Crystal  Symmetry  Functional  Result
C12H10Cu3N36O2  P-1, triclinic  r2SCAN+rVV10  net magnetization 0.019 T
NaCrGe2Cl8  P-1, triclinic  r2SCAN+U+rVV10  net magnetization 0.12 T
Ti-Ta-Fe compound TiTa3Fe4  P4/mmm, tetragonal  r2SCAN meta-GGA  net magnetization 0.31 T; electron spin polarisation at εF 63 %
Ca3GeN  Pm-3m, cubic  r2SCAN meta-GGA  net magnetization 0.059 T; electron spin polarisation at εF -44 %